{"compound": "hexagonal perovskite Ba₃MgIr₂O₉ (11-20)", "system": "3 O termination above Ba₃MgIr₂O₃", "method": "r2SCAN", "sphere-integrated magnetisation of the outermost iridium atoms [μB]": 0.80}